DFT results

formula; symmetry; method; volume per atom [A^3/atom]
RbTlI2; R3m, rhombohedral; DFT (r2SCAN); 47.3